Calculated properties

With r2SCAN+rVV10, we obtain for K$_{2}$SnSe$_{3}$ (P-1) a highest phonon frequency of 286 cm-1, a highest longitudinal phonon frequency at gamma of 286 cm-1, a mean phonon frequency of 117 cm-1, a Debye temperature of the mean phonon frequency of 225 K, a widest phonon gap of 30 cm-1 and a zero point energy of 21.8 meV/atom.
Calculations on sodium cuprate(III) (C2/m) with DFT (r2SCAN) yield a mean phonon frequency (Na) of 213 cm-1, a mean phonon frequency (Cu) of 281 cm-1 and a mean phonon frequency (O) of 444 cm-1.
With DFT (r2SCAN), we obtain for CuCoGeS$_{4}$ (Imma) (temperature: 300 K) a lattice thermal conductivity within one 100 nm grain (a) of 5.7 W/(m K), a lattice thermal conductivity within one 100 nm grain (b) of 5.3 W/(m K) and a lattice thermal conductivity within one 100 nm grain (c) of 5.2 W/(m K).
Calculations on Ti9SnO20 (C2/m) with DFT (r2SCAN) yield a strongest infrared line of 181 cm-1, a strongest infrared line's intensity of 13774 km/mol, a total infrared intensity of 66854 km/mol and a highest polar longitudinal frequency of 797 cm-1.
With r2SCAN+rVV10, we obtain for Zn$_{2}$Sn$_{2}$SbP$_{3}$ (C2) a rms displacement along one axis at 298 K (Zn) of 0.108 Å, a rms displacement along one axis at 298 K (Sn) of 0.095 Å, a rms displacement along one axis at 298 K (Sb) of 0.096 Å and a rms displacement along one axis at 298 K (P) of 0.094 Å.
With DFT (r2SCAN), we obtain for tricalcium silicate (P6$_{3}$mc) (remark: signs depend on the cell's orientation) an ions' part of the Pockels coefficient (r33) of 1.48 pm/V, an ions' part of the Pockels coefficient (r13) of -0.51 pm/V and an ions' part of the Pockels coefficient (r51) of -0.22 pm/V.
Calculations on FeSi-type ruthenium monosilicide (temperature: 300 K) with DFT (r2SCAN) yield a cubic forces at classical thermal displacements percent of harmonic of 13, a four phonon percent of heat carrying phonons scattering of 4 and a tunnelling percent of conductivity of 1.
Calculations on Sr$_{2}$Pd$_{3}$O$_{8}$ (R-3m) with DFT (r2SCAN) yield an electronic permittivity of 6.13, an ionic permittivity of 4.62, a refractive index of 2.48, a birefringence of 0.680, a reflectance below the gap of 0.180 and an electronic polarisability of 27.4 Å³ per formula unit.